First-principles data

When tetragonal Co4AuGa5 (P4/mmm) is calculated with MS-PBEl, the density of states within about 0.2 eV of the Fermi energy is 0.424 states/eV per atom, the spin polarization P close to the Fermi level is 26.87 % and the maximum local spin moment is 0.664 μB.
When hexagonal Ti4AuAsC2 (P-6m2) (in the unit cell of Ti4AuAsN2) is calculated with vdW-DF-cx, the density of states within about 0.2 eV of the Fermi energy is 0.711 states/eV per atom.
We ran r²SCAN+SOC on rhombohedral SrTiH4 (R-3m) and found that its density of states within about 0.2 eV of the Fermi energy is 0.334 states/eV per atom.
We ran LDA on tetragonal Cd6InSb (I4/mmm) (remark: doubtful) and found that its density of states within about 0.2 eV of the Fermi energy is 0.452 states/eV per atom.
When monoclinic ZrSnSSe3 (Cm) (-0.8% equibiaxial strain in (100)) is calculated with rev-vdW-DF2, the density of states within about 0.2 eV of the Fermi energy is 0.267 states/eV per atom, the E_strain is 0.878 meV/atom and the avg. in-plane stress (+ = tension) is -0.797 GPa.
When orthorhombic KCaHf2O6 (Cmmm) is calculated with PBEsol, the density of states within about 0.2 eV of the Fermi energy is 0.723 states/eV per atom.
When Ru2IrCo3Ni2 (Pmmm) (-1.5% biaxial strain in the (001) plane) is calculated with PBEsol, the density of states within about 0.2 eV of the Fermi energy is 1.246 states/eV per atom, the spin polarization P close to the Fermi level is -11.53 %, the maximum local spin moment is 1.474 μB, the E_strain is 7.009 meV/atom and the avg. in-plane stress (+ = tension) is -6.400 GPa.
We ran PBEsol on trigonal La2Au6Al (P-3m1) (uniaxial [0001] strain of +0.8%) and found that its density of states within about 0.2 eV of the Fermi energy is 0.453 states/eV per atom, its E_strain is 0.331 meV/atom and its uniaxial stress (tension positive) is 0.418 GPa.